With ωB97M-V//ωB97X-D3(BJ), we obtain for the precursor complex in the gas-phase ligand metathesis of MoO2Cl2 with Al(CH3)3 giving MoO2(CH3)Cl and Al(CH3)2Cl (singlet) (remark: not checked against measurements) an enthalpy at 298 K relative to the separated reactants of -38.0 kJ/mol.

Calculations on the reactant complex of the gas-phase ligand exchange Pt(acac)2 + Al(CH3)3 → Pt(acac)(CH3) + Al(acac)(CH3)2 (singlet; acac: acetylacetonate) with ωB97M-V//ωB97X-D3(BJ) (remark: not checked against measurements) yield an enthalpy at 298 K relative to the separated reactants of -66.1 kJ/mol.

With ωB97M-V//ωB97X-D3(BJ), we obtain for the reactant complex of the gas-phase reaction Ru(C2H5)Cp(CO) + C6H5OH → RuH(OC6H5)(C2H5)Cp(CO) (singlet; second reactant: a molecular model of a phenolic hydroxyl; surface modeled: an oxidised carbon mask, or a resist) (remark: not checked against measurements) an enthalpy at 298 K relative to the separated reactants of -33.6 kJ/mol.

Calculations on the reactant complex of the gas-phase oxidative addition CuCp + NH3 → CuH(NH2)Cp (singlet) with PW6B95-D3(BJ)//ωB97X-D3(BJ) (remark: not checked against measurements) yield an enthalpy at 298 K relative to the separated reactants of -127.9 kJ/mol.

Calculations on the pre-reaction complex for Mo(CO)5 + Si(NH2)(OSiH3)3 → MoH(NHSi(OSiH3)3)(CO)5 in the gas phase (singlet; second reactant: a molecular model of an amino group on oxide; surface modeled: silicon oxynitride) with PW6B95-D3(BJ)//ωB97X-D3(BJ) (remark: not checked against measurements) yield an enthalpy at 298 K relative to the separated reactants of -123.0 kJ/mol.

Calculations on the reactant complex of the gas-phase abstraction MoO2(acac)2 + H → MoO2(CH3C(O)CHC(CH2)O)(acac) + H2 (doublet; acac: acetylacetonate) with PW6B95-D3(BJ)//ωB97X-D3(BJ) (remark: not checked against measurements) yield an enthalpy at 298 K relative to the separated reactants of -1.6 kJ/mol.

With PW6B95-D3(BJ)//ωB97X-D3(BJ), we obtain for the reactant complex of the gas-phase reaction MoO2Br2 + Si(OH)(CH3)(OSiH3)2 → MoO2(OSi(CH3)(OSiH3)2)Br + HBr (singlet; second reactant: a molecular model of a silanol beside a methyl; surface modeled: a low-k organosilicate) (remark: not checked against measurements) an enthalpy at 298 K relative to the separated reactants of -53.3 kJ/mol.

Calculations on the reactant complex for gas-phase oxidative addition of N2H4 to Ru(CO)3 to give Ru(NH2)2(CO)3 (singlet) with PW6B95-D3(BJ)//ωB97X-D3(BJ) (remark: not checked against measurements) yield an enthalpy at 298 K relative to the separated reactants of -140.5 kJ/mol.

Calculations on the Zn(C2H5)2···OH pre-reaction complex for gas-phase abstraction leading to Zn(C2H4)(C2H5) + H2O (doublet) with r2SCAN-D4//ωB97X-D3(BJ) (remark: not checked against measurements) yield an enthalpy at 298 K relative to the separated reactants of -189.3 kJ/mol.

With PBE0-D3(BJ)//ωB97X-D3(BJ), we obtain for an intermediate in the gas-phase ligand metathesis AlH(CH3)2 + BH3 → AlH2(CH3) + BH2CH3 (singlet, with both the old and the new bonds) (remark: not checked against measurements) an enthalpy at 298 K relative to the separated reactants of -150.6 kJ/mol.

With r2SCAN-D4//ωB97X-D3(BJ), we obtain for the pre-reaction complex of the gas-phase protolysis TiCl4 + (CH3)2NNH2 → Ti(CH3N(CH3)NH)Cl3 + HCl (singlet) (remark: not checked against measurements) an enthalpy at 298 K relative to the separated reactants of -70.4 kJ/mol.

Calculations on the TaClF4···Al(CH3)2F product complex formed by gas-phase ligand exchange between TaF5 and Al(CH3)2Cl (singlet) with r2SCAN-D4//ωB97X-D3(BJ) (remark: not checked against measurements) yield an enthalpy at 298 K relative to the separated reactants of -141.9 kJ/mol.

Calculations on an intermediate in the gas-phase ligand metathesis ZrF4 + AlH(CH3)2 → ZrHF3 + Al(CH3)2F (singlet, with both the old and the new bonds) with ωB97M-V//ωB97X-D3(BJ) (remark: not checked against measurements) yield an enthalpy at 298 K relative to the separated reactants of -115.2 kJ/mol.

With PBE0-D3(BJ)//ωB97X-D3(BJ), we obtain for the AlF2I···SiH2FI product complex formed by gas-phase ligand exchange between AlF3 and SiH2I2 (singlet) (remark: not checked against measurements) an enthalpy at 298 K relative to the separated reactants of -76.6 kJ/mol.

Calculations on the product complex for the gas-phase abstraction reaction PtF6 + SiH3 → PtF5 + SiH3F (doublet) with ωB97M-V//ωB97X-D3(BJ) (remark: not checked against measurements; strong spin-orbit coupling is left out) yield an enthalpy at 298 K relative to the separated reactants of -568.1 kJ/mol.

With r2SCAN-D4//ωB97X-D3(BJ), we obtain for an intermediate of the gas-phase ligand exchange TiBr4 + BCl3 → TiBr3Cl + BBrCl2 (singlet, with both the old and the new bonds) (remark: not checked against measurements) an enthalpy at 298 K relative to the separated reactants of 40.7 kJ/mol.

Calculations on an intermediate of the gas-phase reaction RuO4 + Si(NH2)3 → RuO3 + Si(O)(NH2)3 (doublet, with both the old and the new bonds; second reactant: a molecular model of a K centre, which is a threefold Si with an unpaired electron; surface modeled: silicon nitride) with r2SCAN-D4//ωB97X-D3(BJ) (remark: not checked against measurements) yield an enthalpy at 298 K relative to the separated reactants of -339.5 kJ/mol.

Calculations on the reactant complex of the gas-phase protolysis Ru(dmpd)2 + HCOOH → Ru(HCOO)(dmpd) + Hdmpd (singlet; Hdmpd: 2,4-dimethyl-1,3-pentadiene, dmpd: 2,4-dimethylpentadienyl) with PW6B95-D3(BJ)//ωB97X-D3(BJ) (remark: not checked against measurements) yield an enthalpy at 298 K relative to the separated reactants of -31.5 kJ/mol.

With ωB97M-V//ωB97X-D3(BJ), we obtain for the post-reaction complex in the gas-phase reaction of MoO2Br2 with Si(OSiH3)3 to give MoOBr2 and Si(O)(OSiH3)3 (doublet; second reactant: a molecular model of an E′ centre, which is a threefold Si with an unpaired electron; surface modeled: silica) (remark: not checked against measurements) an enthalpy at 298 K relative to the separated reactants of -352.0 kJ/mol.

Calculations on the reactant complex for gas-phase oxidative addition of Si2H6 to PtCl2(CO) to give Pt(SiH3)2Cl2(CO) (singlet) with r2SCAN-D4//ωB97X-D3(BJ) (remark: not checked against measurements) yield an enthalpy at 298 K relative to the separated reactants of -140.5 kJ/mol.

With r2SCAN-D4//ωB97X-D3(BJ), we obtain for the product complex of the gas-phase silylation Ti(N(CH3)2)4 + SiH4 → Ti(N(CH3)2)3(SiH3) + HN(CH3)2 (singlet) (remark: not checked against measurements) an enthalpy at 298 K relative to the separated reactants of 45.1 kJ/mol.

Calculations on an intermediate of the gas-phase silylation Ir(acac)(CO)2 + SiH4 → Ir(SiH3)(CO)2 + Hacac (singlet, whose only reacting bonds are the old Ir-O and the new Ir-Si; Hacac: acetylacetone (enol), acac: acetylacetonate) with ωB97M-V//ωB97X-D3(BJ) (remark: not checked against measurements) yield an enthalpy at 298 K relative to the separated reactants of -36.0 kJ/mol.

With PBE0-D3(BJ)//ωB97X-D3(BJ), we obtain for an intermediate in the gas-phase ligand metathesis NbCl5 + Al(CH3)3 → Nb(CH3)Cl4 + Al(CH3)2Cl (singlet, with both the old and the new bonds) (remark: not checked against measurements) an enthalpy at 298 K relative to the separated reactants of -81.2 kJ/mol.

With PW6B95-D3(BJ)//ωB97X-D3(BJ), we obtain for the reactant complex of the gas-phase ligand exchange IrH(CO)4 + AlCl3 → IrCl(CO)4 + AlHCl2 (singlet) (remark: not checked against measurements) an enthalpy at 298 K relative to the separated reactants of -68.5 kJ/mol.

Calculations on the reactant complex of the gas-phase reaction Ru(chd)(CO)2 + HOSiH2OSiH2OH → RuH(OSiH2OSiH2OH)(chd)(CO)2 (singlet; second reactant: a molecular model of a pair of neighbouring silanols; surface modeled: silica; chd: 1,3-cyclohexadiene) with PW6B95-D3(BJ)//ωB97X-D3(BJ) (remark: not checked against measurements) yield an enthalpy at 298 K relative to the separated reactants of -112.2 kJ/mol.

Calculations on the reactant complex of the gas-phase oxidative addition RhCp + CH4 → RhH(CH3)Cp (triplet) with PW6B95-D3(BJ)//ωB97X-D3(BJ) (remark: not checked against measurements) yield an enthalpy at 298 K relative to the separated reactants of -37.7 kJ/mol.

Calculations on the reactant complex of the gas-phase oxidative addition Rh(acac) + H2O → RhH(acac)(OH) (triplet; acac: acetylacetonate) with PW6B95-D3(BJ)//ωB97X-D3(BJ) (remark: not checked against measurements; a ground state's spin is unsure) yield an enthalpy at 298 K relative to the separated reactants of -59.5 kJ/mol.

With ωB97M-V//ωB97X-D3(BJ), we obtain for the reactant complex of the gas-phase oxidative addition Ru(chd)(CO)2 + SiH2Cl2 → RuH(SiHCl2)(chd)(CO)2 (singlet; chd: 1,3-cyclohexadiene) (remark: not checked against measurements) an enthalpy at 298 K relative to the separated reactants of -55.7 kJ/mol.

With PBE0-D3(BJ)//ωB97X-D3(BJ), we obtain for the precursor complex in the gas-phase ligand metathesis of RuF5 with Zn(C2H5)2 giving Ru(C2H5)F4 and Zn(C2H5)F (quartet) (remark: not checked against measurements; spin-contaminated) an enthalpy at 298 K relative to the separated reactants of -181.3 kJ/mol.

Calculations on the product complex of the gas-phase ligand exchange RuCl2(CO)3 + AlH3 → RuHCl(CO)3 + AlH2Cl (singlet) with ωB97M-V//ωB97X-D3(BJ) (remark: not checked against measurements) yield an enthalpy at 298 K relative to the separated reactants of -369.1 kJ/mol.

With PW6B95-D3(BJ)//ωB97X-D3(BJ), we obtain for the reactant adduct in the vapor-phase protolysis step Pt(CH2CHCH2)2 + HCOOH → Pt(CH2CHCH2)(HCOO) + CH3CHCH2 (singlet) (remark: not checked against measurements) an enthalpy at 298 K relative to the separated reactants of -28.2 kJ/mol.

With PW6B95-D3(BJ)//ωB97X-D3(BJ), we obtain for the MoO2BrI···AlBrI2 product complex formed by gas-phase ligand exchange between MoO2Br2 and AlI3 (singlet) (remark: not checked against measurements) an enthalpy at 298 K relative to the separated reactants of -102.6 kJ/mol.